Calculated properties

[DFT-LDA] TaSe2 (P6_3/mmc) (remark: doubtful: it includes the strain energy of another functional's geometry): formation energy from the elements = -0.8 eV per atom
[PET-OMAD-S (machine-learned potential)] B2 MgAu: formation energy from the elements = -0.6 eV per atom
[DFT (PBE)] In4GaAs4Sb (R3m) (remark: doubtful: it includes the strain energy of another functional's geometry): formation energy from the elements = -0.2 eV per atom
[DFT (PBEsol)] chalcopyrite CdGeAs2: formation energy from the elements = -0.1 eV per atom; vs experimental value: formation enthalpy -64.8 kJ/mol
[DFT-LDA] TaIrTe4 (Pmn2_1) (remark: doubtful: it includes the strain energy of another functional's geometry): formation energy from the elements = -0.3 eV per atom
[DFT-LDA] CuAlHfTiO6 (R3): formation energy from the elements = -3.0 eV per atom
[MS2] AlGaO3 (R3c) (remark: doubtful: it includes the strain energy of another functional's geometry): formation energy from the elements = -2.5 eV per atom
[r2SCAN meta-GGA] Bi2Sb2S3Te2Se (Cm) (remark: doubtful: it includes the strain energy of another functional's geometry): formation energy from the elements = -0.2 eV per atom